| formula | symmetry | functional | remark | ΔHf [eV atom⁻¹] |
|---|---|---|---|---|
| Co9Mo2V | P-3m1 | r2SCAN | - | 0.13 |
| Br4Cl2CsLiTe | C2 | PET-OMAD-S (machine-learned potential) | - | -1.15 |
| GeSi2Zr | I4/mmm | LDA | - | -0.28 |
| LaAuAl | C2/m | HSE06 | doubtful: it includes the strain energy of another functional's geometry | -0.70 |